Computed values

ordered Ga$_{0.6}$Al$_{0.4}$P$_{0.6}$Sb$_{0.4}$ in Cm, #8 | PBE0 | calculated maximum gap around the Fermi energy 1.647 eV | calculated electronic gap between occupied and empty levels 1.647 eV
ordered Cs$_{0.5}$K$_{0.5}$CdP(11-20) surface in P-3m1, #164, 8.8 Å film | HSE06 | CBM depth below vacuum 2.2 eV